Compound; Symmetry; Method; Volume per atom [A^3/atom]
Ti12AlSi5C6; P-62m; r2SCAN; 13.0